Compound	Space group	Case	experiment	Functional	Remark	Result
Mg14YMn	No. 187	-	-	AM05	-	density of states within about 0.4 eV of the Fermi level 0.583 states/eV per atom; spin polarisation near the Fermi level -16.04 %; largest spin moment on one atom 3.795 μB
AuCoS2	No. 194	-	-	DFT (r2SCAN)	-	lattice constant a 3.356 Å; lattice constant c 13.82 Å
Ba4Bi2S	C2/m	-	-	PET-OMat-S+D3(BJ) (machine-learned potential)	without LO-TO splitting	highest zone-center phonon frequency 184 cm-1
SnS2	No. 166	rhodium dopant on a tin site (Rh_Sn) (site 2 of 2), 1 in 12	undoped SnS2 (hexagonal, P-3m1): band gap = 2.22 eV (300 K)	optB86b-vdW	-	theoretical widest gap near the Fermi level 0.864 eV; theoretical gap between filled and empty levels 0.000 eV
Hf3Ti2In3	No. 193	-	-	hybrid DFT (HSE06)	-	density of states within about 0.4 eV of the Fermi level 0.728 states/eV per atom
LiInTe2	No. 58	-	-	DFT (PBEsol)	doubtful: the gap is so narrow that the bands may be inverted	hole mass (harmonic mean over directions) 0.399 m_e
SnSiGe2	No. 156	neutral germanium-on-silicon antisite defect (Ge_Si) (next to 1 Ge and 3 Si), 32-atom cell, from the pure elements	-	DFT (PBEsol)	-	formation energy -0.1 eV
L12 TaRh3	-	ruthenium dopant on a tantalum site (Ru_Ta), 1 in 8	-	v2-sregTM	-	density of states within about 0.4 eV of the Fermi level 0.753 states/eV per atom
Y5Ir2Sb	No. 140	lanthanum dopant on an yttrium site (La_Y) (3-fold site), 5% La	-	DFT (r2SCAN)	-	density of states within about 0.4 eV of the Fermi level 0.805 states/eV per atom
MgCu2P2O8	P1	neutral P-on-Cu antisite (site 2 of 2), 26-atom cell, from the pure elements	-	DFT (r2SCAN)	-	formation energy 1.1 eV
In2O3 (11-20)	No. 148	5.5 Å film	In2O3 (Ia-3): electron affinity = 4.5 eV	DFT-LDA	-	electron affinity 5.6 eV
TaNb3Co8Al4	No. 221	-	-	PBEsol+DMFT	-	largest lasting moment of a d shell in the paramagnet 0.536 μB; largest instantaneous moment of a d shell 1.705 μB; mass enhancement of the quasiparticles 1.985